Computed values

NiSi in #216 (P = 12 GPa) was studied in GGA-PBEsol, where its cell length a equals 4.933 Å, its density equals 4.800 g cm⁻³ and its avg. NN distance r_NN equals 2.136 Å. Experiment gives NiSi (B31 (MnP type), Pnma) at ambient pressure a density of 5.86 g/cm³.